Computed values

According to a mean-field microkinetic model on r2SCAN+rVV10//rev-vdW-DF2 (worse than guessing on published processes), thermal ALD of Ni2Si on Ni-terminated δ-Ni2Si(100) (axes b < a < c) from Ni(CH2CHCH2)Cp, then SiH4 (doses: 10 Pa for 2 s then 100 Pa for 10 s, with 5 s purges) (remark: this model missed its lab check; growth from the precursor alone may be false; the precursor already loosens a ligand as it lands; the model has no sink for the precursor's carbon, so any that stays limits growth; saturation is unsure, as dense layers rebuild the surface; no growth of Ni2Si, with solid C favoured; that may be false, as this functional puts deposition too far uphill; a gap in growth may be false, as a full layer can jam in the model) has a net growth per cycle (GPC) of Ni at 200 °C of 0.00 atoms/nm², a net growth per cycle (GPC) of Si at 200 °C of 0.00 atoms/nm², a net growth per cycle (GPC) of Ni at 300 °C of 0.00 atoms/nm², a net growth per cycle (GPC) of Si at 300 °C of 0.00 atoms/nm², a net growth per cycle (GPC) of Ni at 400 °C of 0.00 atoms/nm² and a net growth per cycle (GPC) of Si at 400 °C of 0.00 atoms/nm².
At the a mean-field microkinetic model on optB88-vdW//rev-vdW-DF2 (worse than guessing on published processes) level, thermal ALD of NiSi on Ni/Si-terminated NiSi(111) from NiCp(NO), then Si2Cl6, then H2 (doses: 10 Pa for 2 s then 100 Pa for 10 s then 100 Pa for 10 s, with 5 s purges) (remark: this model missed its lab check; the model has no sink for the precursor's carbon, so any that stays limits growth; saturation is unsure, as dense layers rebuild the surface; no growth of NiSi, with solid C favoured; that may be false, as this functional puts deposition too far uphill; not yet steady) shows a net growth per cycle (GPC) of Ni at 200 °C of 0.00 atoms/nm² and a net growth per cycle (GPC) of Si at 200 °C of 0.00 atoms/nm².